[HSE06 hybrid DFT] CaTiH6 (space group R-3m): V/N = 9.9 Å³/atom
[HSE06 hybrid DFT] NaCl-type HgSe, initial structure: rock salt (remark: doubtful: it includes the strain energy of another functional's geometry): heat of formation = -0.10 eV per atom; vs experimental value: HgSe (F-43m): formation enthalpy -10.35 kcal/mol (298 K)